Computed values

According to DFT-r2SCAN, the V_Ni^{×} defect in TaNi3 [P63/mmc] (24-atom supercell, Ni-rich conditions) has a formation energy of 2.0 eV.
At the DFT-r2SCAN level, the V_In^{×} defect (site 3 of 5) in In5GaP5As [Pmm2] (24-atom supercell, referenced to the pure elements) shows a formation energy of 4.7 eV.
At the DFT-PBEsol level, the S_Te^{×} defect (site 4 of 4) in a sheet of Ga6Te4SeS (60-atom supercell, referenced to the pure elements) shows a formation energy of -0.7 eV.
According to DFT-HSE06, a neutral Mg vacancy (next to 1 Ga, 10 Mg and 1 Zn) in Mg14ZnGa [P-6m2] (48-atom cell, from the pure elements) (remark: doubtful: it includes the strain energy of another functional's geometry) has a formation energy of 0.6 eV.
According to MACE-MPA-0 (machine-learned potential), the Nb_W^{×} defect in Nb2WSi3C6 [P3m1] (48-atom supercell, referenced to the pure elements) has a formation energy of -0.8 eV.
At the DFT-r2SCAN level, the O_i^{×} defect in Sr2MoAlO6 [Fm-3m] (40-atom supercell, referenced to the pure elements) shows a formation energy of 1.3 eV.
According to r2SCAN-L, the C_i^{×} defect in Zr2NiAu3Al2 [P3m1] (32-atom supercell, referenced to the pure elements) (remark: doubtful: it includes the strain energy of another functional's geometry) has a formation energy of 0.5 eV.
According to DFT-r2SCAN, a neutral Ge vacancy in ZrWGe [Pnma] (24-atom cell, from the pure elements) has a formation energy of 3.6 eV.
According to DFT-PBEsol, the V_Sr^{×} defect in Sr2InTaO6 [C2/m] (30-atom supercell, referenced to the pure elements) has a formation energy of 9.1 eV.
According to DFT-PBEsol, the V_Zr^{×} defect in ZrFeZn4 [F-43m] (24-atom supercell, referenced to the pure elements) has a formation energy of 2.7 eV.
At the SG4 level, the He_i^{×} defect in Ti3WAl2 [P4/mmm] (24-atom supercell, referenced to the pure elements) (remark: doubtful: it includes the strain energy of another functional's geometry) shows a formation energy of 3.4 eV.
According to PET-OMat-S (machine-learned potential), a neutral C vacancy (site 8 of 8) in Ta3Si5C8 [Pm] (32-atom cell, from the pure elements) has a formation energy of 1.0 eV.
At the DFT-HSE06 level, a neutral Rh vacancy in LaRhPdGa2 [P4/nmm] (30-atom cell, from the pure elements) (remark: doubtful: it includes the strain energy of another functional's geometry) shows a formation energy of 2.1 eV.
At the MACE-MPA-0 (machine-learned potential) level, a neutral As vacancy in a sheet of AsSe2 (30-atom cell, Se-rich) shows a formation energy of 0.5 eV.
At the DFT-PBEsol level, the V_Fe^{×} defect (site 3 of 3) in Fe3PtNi4 [Pmmm] (32-atom supercell, referenced to the pure elements) shows a formation energy of 1.8 eV.
According to DFT-PBEsol, the Al_Ge^{×} defect in Sr2Au4Al3Ge [P-4m2] (40-atom supercell, referenced to the pure elements) has a formation energy of -0.5 eV.
According to r2SCAN+SOC, the V_Ga^{×} defect (site 2 of 2) in ordered Ba0.5Sr0.5GaAl [P4mm] (24-atom supercell, referenced to the pure elements) has a formation energy of 2.1 eV.
According to r2SCAN+rVV10, a neutral Br vacancy (4-fold site) in Li2FeBr4 [Cmmm] (28-atom cell, from the pure elements) (remark: doubtful: the run may have ended in a false, metastable or unconverged electronic or spin state) has a formation energy of 3.4 eV.
At the DFT-PBEsol level, the Mn_Sb^{×} defect in MnSnSb2O8 [Cmmm] (24-atom supercell, referenced to the pure elements) (remark: not the ground state) shows a formation energy of -0.9 eV.
At the DFT-PBEsol level, the Rh_Ti^{×} defect in Ti2Rh9Zn [P4/mmm] (48-atom supercell, referenced to the pure elements) shows a formation energy of 2.5 eV.
At the DFT-r2SCAN level, the V_In^{×} defect (site 4 of 4) in In4Ga2P3Sb3 [P1] (36-atom supercell, referenced to the pure elements) shows a formation energy of 1.8 eV.
At the mBEEF level, the Pd_i^{×} defect in Hf2PdNi3Al2 [P3m1] (32-atom supercell, referenced to the pure elements) (remark: doubtful: it includes the strain energy of another functional's geometry) shows a formation energy of -0.1 eV.
At the DFT-PBEsol level, the V_Cr^{×} defect (site 3 of 3) in Ti3Cr3CN5 [P3m1] (48-atom supercell, referenced to the pure elements) (remark: not the ground state) shows a formation energy of 0.8 eV.
According to DFT-HSE06, a neutral Ag vacancy (6-fold site) in Ti3Ag3S8 [R-3m] (28-atom cell, from the pure elements) (remark: doubtful: it includes the strain energy of another functional's geometry) has a formation energy of 0.7 eV.
According to DFT-r2SCAN, a neutral Ag-on-Al antisite (site 2 of 3) in Ag4Al3 [R3m] (28-atom cell, Al-rich) has a formation energy of 0.4 eV.
At the PET-OMat-S (machine-learned potential) level, the B_i^{×} defect in SrZn2In [R3m] (32-atom supercell, referenced to the pure elements) shows a formation energy of 1.6 eV.
At the DFT-r2SCAN level, the V_Fr^{×} defect in FrKAu4P2 [I-4m2] (32-atom supercell, referenced to the pure elements) shows a formation energy of 2.6 eV.
According to DFT-PBEsol, the V_Al^{×} defect (site 3 of 4) in ordered Sc0.25In0.25Al0.5N [P3m1] (48-atom supercell, referenced to the pure elements) has a formation energy of 9.0 eV.
At the DFT-PBEsol level, the V_Mn^{×} defect (site 2 of 2) in Rb2Mn3Se4 [Ibam] (36-atom supercell, referenced to the pure elements) (remark: not the ground state) shows a formation energy of 0.2 eV.
At the AM05 level, the Au_i^{×} defect in Sr2AuSb [P4/mmm] (32-atom supercell, referenced to the pure elements) (remark: doubtful: it includes the strain energy of another functional's geometry) shows a formation energy of 0.2 eV.
According to optB88-vdW, the H_i^{×} defect in Hf4Nb2Al3C3 [C2/c] (24-atom supercell, referenced to the pure elements) (remark: doubtful: it includes the strain energy of another functional's geometry) has a formation energy of -0.5 eV.
At the DFT-PBEsol level, the V_F^{×} defect (site 2 of 3) in PtInF6 [P-1] (32-atom supercell, referenced to the pure elements) shows a formation energy of 2.5 eV.